DFT results

- Hf2CN (R-3m, no. 166), Ti_Hf defect, 25% Ti doping: LDA N(E) within ~0.4 eV of E_F 0.259 states/eV per atom
- MnFePtNi(110) slab (P4mm, no. 99), t_film = 7.6 Å: r2SCAN N(E) within ~0.2 eV of E_F 0.608 states/eV per atom, spin polarization near E_F -37.89 %, highest spin magnetic moment among all atomic sites 4.157 μB